First-principles data

When CdGeS2 (space group Pm) is calculated with GGA-PBEsol, the energy of mixing from GeS and CdS in the R3m structure is -6.392 meV/atom.